Simulation summary

[r2SCAN+rVV10] perovskite CaTiO3 with 2 Bi for Ca and 1 Ca vacancy in 8 formula units, lowest arrangement found, stress-free, space group Pm (remark: not checked against measurements): normalized projection of the VBM onto O atoms = 0.81, normalized projection of the VBM onto Bi atoms = 0.16, Ti character of the CBM = 0.95
[r2SCAN+rVV10] Pb-doped BaTiO3 perovskite (1 Pb replacing Ba per 8 f.u.), SG R3m, σij = 0 (remark: not checked against measurements): normalized projection of the VBM onto O atoms = 0.99, Ti character of the CBM = 0.89, O character of the CBM = 0.09
[r2SCAN+rVV10] NaCl-type MgO supercell (16 f.u.) with 2 Ti and 4 Li substituting for Mg, most stable configuration found, cell and ions fully relaxed, C2/m symmetry (remark: not checked against measurements): normalized projection of the VBM onto O atoms = 0.96, Ti character of the CBM = 0.83, O character of the CBM = 0.16
[r2SCAN+rVV10] (Dy + Ta)-doped rutile TiO2 (16-f.u. cell, Ti sites substituted with 1 Dy and 1 Ta), lowest-energy configuration found, relaxed to zero stress, space group Cm (remark: not checked against measurements; the rutile cell can't hold a distortion that may lower it; 4f levels left out): normalized projection of the VBM onto O atoms = 0.97, Ti character of the CBM = 0.88, O character of the CBM = 0.06, Ta character of the CBM = 0.06
[r2SCAN+rVV10] perovskite BaTiO3 with 2 Ba replaced by Ca and 2 Ti by Zr in a supercell of 8 formula units, single quasirandom supercell with Cm symmetry at zero stress (remark: not checked against measurements; its symmetry isn't settled): normalized projection of the VBM onto O atoms = 0.99, Ti character of the CBM = 0.83, Zr character of the CBM = 0.09, O character of the CBM = 0.05
[r2SCAN+rVV10] Sn-doped SrZrO3 perovskite (2 Sn replacing Zr per 8 f.u.), space group P21/m, single quasi-random configuration, relaxed stress-free cell (remark: not checked against measurements): normalized projection of the VBM onto O atoms = 0.96, O character of the CBM = 0.39, Sn character of the CBM = 0.35, Zr character of the CBM = 0.21, Sr character of the CBM = 0.05
[r2SCAN+rVV10] anatase cell of 16 TiO2 units with erbium replacing 1 of the titanium atoms and 1 H in the interstices, configuration: lowest-energy found, stress: none, space group: Pm (remark: not checked against measurements; 4f levels left out): normalized projection of the VBM onto O atoms = 0.96, Ti character of the CBM = 0.97
[r2SCAN+rVV10] (Y, Nb) co-doped SrZrO3 perovskite (1 Y and 1 Nb on Zr sites per 8 f.u.), most stable configuration found, cell and ions fully relaxed, P-1 symmetry (remark: not checked against measurements): normalized projection of the VBM onto O atoms = 0.86, normalized projection of the VBM onto Y atoms = 0.10, Nb character of the CBM = 0.54, Zr character of the CBM = 0.32, O character of the CBM = 0.11
[r2SCAN+rVV10] Ba-doped SrTiO3 perovskite (4 Ba replacing Sr per 8 f.u.), one quasi-random cell, (110) film at 0% biaxial strain, space group Cc (remark: not checked against measurements; for one orientation of the dopants): normalized projection of the VBM onto O atoms = 0.99, Ti character of the CBM = 0.91, O character of the CBM = 0.07
[r2SCAN+rVV10] Dy/F co-substituted anatase TiO2 with 1 Dy on the Ti sublattice and 1 F on the O sublattice per 16 f.u., configuration: lowest-energy found, stress: none, space group: Pm (remark: not checked against measurements; functionals give different space groups; 4f levels left out): normalized projection of the VBM onto O atoms = 0.95, Ti character of the CBM = 0.97